Li2Zr5N7 (I4/mmm)
functional: DFT-PBEsol
mass per unit volume: 5.93 g cm⁻³
energy above the lowest-energy combination of other phases: 72 meV/atom
DOS at EF: 0.07 per eV per atom

Li₂Mo₃Se₃S (P1, #1)
functional: DFT-HSE06
calculated Eg^dir: 2.14 eV